First-principles data

HISS + one-dimensional multiphonon theory with HSE06 coupling predicts that Co at the Ti position in anatase (titanium(IV) oxide) (spin magnetic moments of 4 and 3 μB in charge states -1 and -2, respectively) (remark: the host also self-traps holes; other routes probably dominate; such values missed their lab check badly, and real capture can be far faster) has a direct multiphonon capture cross-section at 300 K (hole capture at charge -2) of 4.7e-21 cm².